According to vdW-DF3-opt2, SrLaSi4 (space group I-4m2) has a density of states N(E) averaged over approximately EF ± 0.4 eV of 0.336 states/eV per atom.
According to DFT-r2SCAN, Ta_Ti in Ti₂SiAs₃ (space group P-4m2, No. 115) (substituted fraction x = 1/8) has a unit cell dimension a of 3.530 Å, a c of 7.804 Å, a ⟨d⟩ from the doped site to its 9 NNs of 2.709 Å and a volume change per atom of 0.442 %.
At the rev-vdW-DF2 level, the Au₈Ga₂Sb(110) surface (space group C2/m, No. 12) (d_slab = 3.7 Å) shows a work function Φ of 5.09 eV.
At the DFT-r2SCAN level, Mo_V in TiAl3-type VPd₃ (substituted fraction x = 1/8) (remark: doubtful) shows a total magnetization of the cell of 9.367 Bohr magnetons.
According to DFT-r2SCAN, I substituting for Cl in AcSCl (space group F-43m) (1 in 16) has a computed largest energy gap near the Fermi level of 3.675 eV and a computed electronic gap between occupied and empty levels of 3.675 eV.
According to PBEsol+DMFT, Ru_Rh in Mg₂RhAl₃ (space group R-3m, No. 166) (substituted fraction x = 1/4) has a largest long-lived d-shell local moment in the paramagnetic state of 0.076 Bohr magnetons and a max. instantaneous d moment of 1.347 Bohr magnetons.
According to WC, the (11-20) surface of LiBaP (space group P63/mmc) (6.7 Å film) has a computed energy gap of 0.26 eV.
At the DFT-r2SCAN level, the Hf₂Co₃Si₄(001) surface (space group P2₁/c, No. 14) (d_slab = 7.2 Å) shows a γ_surf of 2.38 J/m2.
At the PET-OMAD-S (machine-learned potential) level, Sc₂HfGe₂ (space group P4/mbm, No. 127) shows a minimum optical phonon frequency ω_min at the Γ point (imaginary modes negative) of 90.87 1/cm.
According to r²SCAN+rVV10, the LaAuCu₂(11-20) surface (space group R3m, No. 160) (d_slab = 4.3 Å) has a density of states N(E) averaged over approximately EF ± 0.2 eV of 0.524 states/eV per atom.
According to DFT (LDA), Ga_Al in InAlTe₃ (space group R3m, No. 160) (substituted fraction x = 1/7) has a density of states N(E) averaged over approximately EF ± 0.4 eV of 0.164 states/eV per atom.
According to LDA (VWN), a (110) film of Zr3Te (about 10 Å thick) has a density of states N(E) averaged over approximately EF ± 0.2 eV of 1.135 states/eV per atom.
According to rVV10, the MgSn₅Te₆(010) surface (space group C2/m, No. 12) (d_slab = 19.8 Å) (remark: doubtful: it includes the strain energy of another functional's geometry) has a γ_surf of 0.47 J/m2.
At the optB86b-vdW level, Pd5Al6 (space group C2/m) shows a computed energy gap of 0.00 eV.
According to DFT-PBEsol, the (010) surface of NaBi2NbO6 (space group P21/c) (9.1 Å film) has a VBM depth below vacuum of 5.57 eV.
At the DFT (LDA) level, the B2 ScZn(110) surface (d_slab = 9.3 Å) shows a γ_surf of 1.57 J/m2.
At the DFT-HSE06 level, Se_Cl (14-fold site) in YH₆Cu₃O₆Cl₃ (space group P-3m1, No. 164) (substituted fraction x = 1/6) (remark: not the ground state; doubtful) shows a computed largest energy gap near the Fermi level of 1.183 eV.
According to TM, N_S[0] in Sc₂NS (space group P6₃/mmc, No. 194) (32-atom cell, chemical potentials of the pure elements) (remark: doubtful: it includes the strain energy of another functional's geometry) has an energy of formation of 1.67 eV.
According to DFT-PBEsol, TbNiSb₂ (space group P4/nmm, No. 129) has a density of states N(E) averaged over approximately EF ± 0.2 eV of 1.949 states/eV per atom, a spin polarisation near the Fermi level of -69.28 % and a largest atomic spin magnetic moment of 5.852 Bohr magnetons.
According to HISS+SOC, a nanosheet of HfSeHBr (space group R3m, No. 160) (2-layer) (remark: doubtful) has a VBM depth below vacuum of 6.80 eV.
At the DFT-r2SCAN level, Bi_Cd in Cu₂CdSiSe₄ (space group Pmn2₁, No. 31) (substituted fraction x = 1/4) shows a total magnetization of the cell of 1 Bohr magnetons and a largest atomic spin magnetic moment of 0.339 Bohr magnetons.
At the DFT-PBEsol level, Zr₄N (space group Cmce, No. 64) shows a Debye temperature from elastic constants of 372.8 K.
According to DFT-HSE06, Mn₂Fe₅ (space group P-1, No. 2) has a density of states N(E) averaged over approximately EF ± 0.4 eV of 0.406 states/eV per atom, a spin polarisation near the Fermi level of -48.98 % and a largest atomic spin magnetic moment of 3.885 Bohr magnetons.
At the HSEsol level, the (10-11) surface of LaC8 (space group P6/mmm) (9.5 Å film) (remark: doubtful: it includes the strain energy of another functional's geometry) shows a γ_surf of 1.75 J/m2.
According to DFT-r2SCAN, the BaY₂O₂(100) surface (space group I4/mmm, No. 139) (d_slab = 7.9 Å) has a γ_surf of 0.77 J/m2.
At the DFT-r2SCAN level, the LaZrAs(100) surface (space group P4/nmm, No. 129) (d_slab = 10.4 Å) shows an average distance from each atom to its closest neighbor of 2.939 Å, a film thickness measured between the outermost atomic centers of 8.572 Å and a smallest interatomic separation of 2.818 Å.
According to r²SCAN+D3(BJ), ordered In₀.₇₅Ga₀.₂₅Te₀.₅Se₀.₅ (space group Cm, No. 8) has a volume per atom of 31.3 Å3/atom.
At the DFT-r2SCAN level, the Zr₂Ni₇(001) surface (space group C2/m, No. 12) (d_slab = 6.0 Å) shows a work function Φ of 4.91 eV.
At the DFT-PBEsol level, the Hf₂WGa₂(100) surface (space group P4/mbm, No. 127) (d_slab = 3.4 Å) shows a γ_surf of 2.42 J/m2.
According to DFT-PBEsol, Ca₈Pd₅AuZn₂ (space group Fmm2, No. 42) has a density of states N(E) averaged over approximately EF ± 0.4 eV of 0.452 states/eV per atom and an energy relative to the composition-weighted average of Ca₄Au₃Zn and Ca₄Pd₃Zn in their Pmm2 forms of -9.973 meV per atom.
At the PET-OMat-S (machine-learned potential) level, a neutral V-on-Ru antisite in VRuCoGa (space group P4mm) (32-atom cell, from the pure elements) shows an energy of formation of 0.48 eV.
At the vdW-DF3-opt1 level, the MgScRhPd(110) surface (space group F-43m, No. 216) (d_slab = 8.9 Å) shows a work function Φ of 4.20 eV.